First-principles data

chromium(III) tantalate [I41md], T = 300 K
functional: r2SCAN+U
frequency ω at which the normalized cumulative κ_L reaches 50%: 73 cm^-1
frequency ω at which the normalized cumulative κ_L reaches 90%: 216 cm^-1

SrLa2Se4 [I-42d], T = 600 K
functional: r2SCAN+rVV10
frequency ω at which the normalized cumulative κ_L reaches 50%: 48 cm^-1
frequency ω at which the normalized cumulative κ_L reaches 90%: 131 cm^-1

VSe4 [C2/c], T = 600 K
functional: r2SCAN+rVV10
frequency ω at which the normalized cumulative κ_L reaches 50%: 33 cm^-1
frequency ω at which the normalized cumulative κ_L reaches 90%: 78 cm^-1

lanthanum(III) tungstate [C2/c], T = 300 K
functional: r²SCAN
frequency ω at which the normalized cumulative κ_L reaches 50%: 39 cm^-1
frequency ω at which the normalized cumulative κ_L reaches 90%: 256 cm^-1

Sr2CoO2Cl2 [I4/mmm], T = 600 K
functional: r2SCAN+U
frequency ω at which the normalized cumulative κ_L reaches 50%: 74 cm^-1
frequency ω at which the normalized cumulative κ_L reaches 90%: 281 cm^-1

ordered Cs0.5Rb1.5Se [Pmc21], T = 300 K
functional: r2SCAN+rVV10
frequency ω at which the normalized cumulative κ_L reaches 50%: 25 cm^-1
frequency ω at which the normalized cumulative κ_L reaches 90%: 87 cm^-1

Sr2MnZrS5 [Cmc21], at 300 K
functional: r²SCAN
frequency ω at which the normalized cumulative κ_L reaches 50%: 42 cm^-1
frequency ω at which the normalized cumulative κ_L reaches 90%: 137 cm^-1

Tm(SeO3)F [P21/c], T = 600 K
functional: r²SCAN
frequency ω at which the normalized cumulative κ_L reaches 50%: 51 cm^-1
frequency ω at which the normalized cumulative κ_L reaches 90%: 251 cm^-1

BaNbO2N [P4mm], T = 300 K
functional: r²SCAN
frequency ω at which the normalized cumulative κ_L reaches 50%: 76 cm^-1
frequency ω at which the normalized cumulative κ_L reaches 90%: 309 cm^-1

Mg3ZnV8O16 [C2], at 300 K
functional: r2SCAN+U
frequency ω at which the normalized cumulative κ_L reaches 50%: 75 cm^-1
frequency ω at which the normalized cumulative κ_L reaches 90%: 132 cm^-1

Ba3MgPt2O9 [P63/mmc], T = 300 K
functional: r²SCAN
frequency ω at which the normalized cumulative κ_L reaches 50%: 51 cm^-1
frequency ω at which the normalized cumulative κ_L reaches 90%: 124 cm^-1

Ba2ScAlTe5 [Cmc21], T = 300 K
functional: r2SCAN+rVV10
frequency ω at which the normalized cumulative κ_L reaches 50%: 33 cm^-1
frequency ω at which the normalized cumulative κ_L reaches 90%: 93 cm^-1